DFT-PBE gives LiF (lithium fluoride) (#225) a calculated smallest direct gap of 8.649 eV. In experiments on LiF (Fm-3m), the band gap is 13.6 eV (NaCl structure).
DFT-PBEsol gives hcp Cd (P63/mmc) (at 8 GPa) a resistivity times mean free path, ρλ (in the basal plane) of 13.24 10⁻¹⁶ Ω m² and a resistivity times mean free path, ρλ (along c) of 9.500 10⁻¹⁶ Ω m².
PET-OMAD-S (machine-learned potential) predicts that Zr2Si4C3Ge3 (#156) has a shear modulus (Hill average) of 27.37 GPa, a Young's modulus (Hill average) of 75.62 GPa, an elastic constant C11 of 143.6 GPa, an elastic constant C12 of 70.80 GPa, an elastic constant C13 of 97.40 GPa and an elastic constant C33 of 143.4 GPa.
BLYP predicts that SnGeSi2O8 (Imm2) (+1% biaxial strain in the (010) plane) has a mean electron mass of 0.31 electron masses.
GW (G₀W₀@PBEsol) predicts that ZnSO4 (#216) has a calculated band gap of 8.0 eV.
r2SCAN+SOC gives rutile-type IrO2 (uniaxial [110] strain of -3%) a density of states within about 0.2 eV of the Fermi level of 0.439 states/eV per atom, an energy relative to the unstrained cell of 14.93 meV/atom and a uniaxial stress, positive in tension of -15.39 GPa.
DFT-r2SCAN predicts that MgCdS2 (magnesium cadmium sulfide) (#160) ((0001) in-plane biaxial strain of +2%) has a lowest optical phonon at the zone centre (negative if imaginary) of 64.99 cm⁻¹.
DFT-PBEsol gives Y5InN6 (yttrium indium nitride) (#10) a mean electron mass of 0.23 electron masses.
DFT-r2SCAN gives Cd6Sb3As (#166) a density of 6.258 g/cm³, a mean distance to the nearest neighbour of 2.810 Å, a lattice constant a of 9.277 Å, a lattice constant c of 11.91 Å and a mean distance from the Cd site to its 8 nearest neighbours of 3.114 Å.
DFT-PBE gives Cu2NCl (P-4m2) a calculated band gap of 0.0 eV.
DFT-r2SCAN predicts that SiMo4Ge7 (#6) (+1% biaxial (001) strain at constant perpendicular cell length) has a calculated band gap of 0.0 eV.
DFT (LDA) gives intermetallic CaAl2Pb2 (#164) a density of states within about 0.2 eV of the Fermi level of 0.203 states/eV per atom.